Computed values

Task: estimate the PBE result for the (11-20) facet of hexagonal Ba2PtAuAs2 [No. 187] (8.9-Å-thick slab).
Answer: N(E) within ~0.2 eV of EF 0.605 states/eV per atom

Q: What does r2SCAN give for tetragonal Pr2SnGe2 [No. 127]?
A: The magnetic moment is 1.01 μ_B/atom.

Q: What does r2SCAN give for substitutional Mg on the Cu site in cuprite (cuprous oxide) (1 out of 16)?
A: The ΔE_sub is -1.28 eV.

Task: estimate the PBE result for the (001) facet of monoclinic InAlO3 [No. 12] (5.9-Å-thick slab).
Answer: electron affinity χ 5.39 eV

Q: What does PBEsol give for a neutral Si vacancy in jadeite (NaAlSi2O6) [C2/c] (40-atom cell, from the pure elements)?
A: The formation enthalpy is 15.18 eV.

Task: estimate the PBEsol result for the (100) facet of monoclinic CoPdGeSi [No. 4] (9.4-Å-thick slab).
Answer: E_surf 1.04 J m-2

Task: estimate the r2SCAN result for the (0001) facet of 4H-silver (16.9-Å-thick slab) (remark: doubtful: it includes the strain energy of another functional's geometry).
Answer: E_surf 0.89 J m-2
In the lab, Ag (Fm-3m) shows a mean surface energy of 1.12 J/m² (solid at melting point).

Q: What does PBE give for a neutral Zr self-interstitial in cubic Zr4H7O [No. 215] (24-atom supercell, referenced to the pure elements)?
A: The formation enthalpy is 6.44 eV.

Task: estimate the PBE result for the neutral S vacancy (site 3 of 3) in a sheet of SnPt2S3Se3 (27-atom supercell, referenced to the pure elements) (remark: doubtful: it includes the strain energy of another functional's geometry).
Answer: formation enthalpy 2.08 eV

Q: What does rev-vdW-DF2 give for trigonal WPtS3Te [No. 156]?
A: The N(E) within ~0.4 eV of EF is 0.459 states/eV per atom.

Q: What does r2SCAN give for substitutional P on the C site in zirconium carbosulfide MAX phase (1 out of 8)?
A: The unit-cell edge length a is 3.468 Å, the cell length c is 12.22 Å, the average distance from the dopant site to its 6 nearest neighbors is 2.493 Å and the change in average atomic volume is 2.516 %.

Q: What does PBE+D3(BJ) give for the neutral Sn vacancy in trigonal TiSnSe4 [No. 156] (24-atom supercell, referenced to the pure elements)?
A: The formation enthalpy is 2.60 eV.